First-principles data

formula  space group  system  method  remark  result
SrNi3In2  P6/mmm  (30-31) surface  DFT (r2SCAN)  -  r2SCAN-calculated energy of nondissociative adsorption of CO -2.28 eV
NaCaGd2AlTiO8  P-421m  -  DFT (r2SCAN)  the magnetic order is undecided  magnetic moment per atom 0.0 μB per atom